Simulation summary

Calculations on the rhombohedral Co₃Al₄(0001) surface (space group R3̄m) (19.2 Å thick film) with PBEsol yield an electronic density of states near the Fermi level (within about 0.2 eV) of 0.686 states/eV per atom.
Calculations on tetragonal Sc₂ZrPd (space group P4/mmm) with HSE06 yield an electronic density of states near the Fermi level (within about 0.2 eV) of 0.884 states/eV per atom and an avg. Fermi velocity vF of 3.455 10⁵ m/s.
With r2SCAN, we obtain for the (100) surface of HfTiZnGa (space group I-4m2) (6.2 Å film) an electronic density of states near the Fermi level (within about 0.2 eV) of 1.057 states/eV per atom.
Calculations on the (11-20) surface of YZrB4 (space group P6/mmm) (8.0 Å film) with SG4 yield an electronic density of states near the Fermi level (within about 0.2 eV) of 0.414 states/eV per atom.
Calculations on a film, in (100) orientation, of Na₃CrO₄ (ca. 10 Å thick, in the ordered crystal's own setting) with MS-B86bl yield an electronic density of states near the Fermi level (within about 0.2 eV) of 0.375 states/eV per atom, a spin polarization ratio near the Fermi energy of 96.30 % and a maximum site-projected spin moment of 1.265 μ_B.
Calculations on the monoclinic Mn₂Ni₄Zn₃(100) surface (space group C2/m) (11.2 Å thick film) with LDA yield an electronic density of states near the Fermi level (within about 0.2 eV) of 0.547 states/eV per atom, a spin polarization ratio near the Fermi energy of -2.58 % and a maximum site-projected spin moment of 3.821 μ_B.
With HSE06, we obtain for the tetragonal SrFeRhAs₂(100) surface (space group I4̄m2) (4.0 Å thick film) (remark: doubtful) an electronic density of states near the Fermi level (within about 0.2 eV) of 0.206 states/eV per atom and a spin polarization ratio near the Fermi energy of -4.79 %.
With PBEsol, we obtain for the rhombohedral PtPdNi₂(112̄0) surface (space group R3̄m) (5.3 Å thick film) an electronic density of states near the Fermi level (within about 0.2 eV) of 1.900 states/eV per atom, a spin polarization ratio near the Fermi energy of -53.38 % and a maximum site-projected spin moment of 0.861 μ_B.
With r2SCAN+SOC, we obtain for the tetragonal Ti₃TaIn₂(110) surface (space group P4/mmm) (7.0 Å thick film) an electronic density of states near the Fermi level (within about 0.2 eV) of 1.280 states/eV per atom.
Calculations on ScNbB3 (space group Cmcm) with optPBE-vdW yield an electronic density of states near the Fermi level (within about 0.2 eV) of 0.299 states/eV per atom.
With r2SCAN+D3(BJ), we obtain for the tetragonal Ta₅WRu₄(110) surface (space group P4/mmm) (9.0 Å thick film) an electronic density of states near the Fermi level (within about 0.2 eV) of 0.613 states/eV per atom.
Calculations on the tetragonal Hf₂Zr₂NbN₅(110) surface (space group I4mm) (6.7 Å thick film) with r2SCAN yield an electronic density of states near the Fermi level (within about 0.2 eV) of 0.281 states/eV per atom.